## NbPt3 (space group P4/mmm)
PBEsol results
remark: without LO-TO splitting
top zone-centre optical mode: 234 cm⁻¹